Simulation summary

monoclinic Ba6NO3F2 (#12) by r2SCAN → shortest distance between two atoms 2.681 Å
In2Ga2S5Se (C2) by HSE06 → shortest distance between two atoms 2.416 Å
monoclinic Pd8Cu3 (#12) by r2SCAN → shortest distance between two atoms 2.672 Å
monoclinic Hf3Zr2N4 (#12) by r2SCAN → shortest distance between two atoms 2.215 Å
monoclinic MgZr2 (#12) by r2SCAN → shortest distance between two atoms 3.079 Å
monoclinic CaIrO4 (#14) by r2SCAN → shortest distance between two atoms 1.834 Å
Mg2V3O8 (C2/m) by r2SCAN → shortest distance between two atoms 1.822 Å
Sr2Pt2InSn3 (Cm) by r2SCAN → shortest distance between two atoms 2.766 Å
monoclinic ferrous pyrophosphate (#12) by r2SCAN → shortest distance between two atoms 1.523 Å
monoclinic MgBe2Se3 (#9) by HSE06 → shortest distance between two atoms 2.220 Å
TaNbCo2 (P21/m) by r2SCAN → shortest distance between two atoms 2.523 Å
Ca8RhAg2 (C2/m) by r2SCAN → shortest distance between two atoms 2.941 Å
laurionite-type BaHOCl by r2SCAN → shortest distance between two atoms 0.970 Å
monoclinic Fe2Pd8Ag (#12) by PBEsol → shortest distance between two atoms 2.610 Å
monoclinic Ti3Rh2Pt2 (#12) by r2SCAN → shortest distance between two atoms 2.567 Å
monoclinic Ag2GaS3 (#9) by r2SCAN → shortest distance between two atoms 2.262 Å